- C₂N₂Se₃ (Pnma, orthorhombic), under 1 GPa: DFT (LDA) computed direct band gap 1.497 eV
- I₃OP (Pmn2₁, orthorhombic): r²SCAN+D3(BJ) computed direct band gap 2.387 eV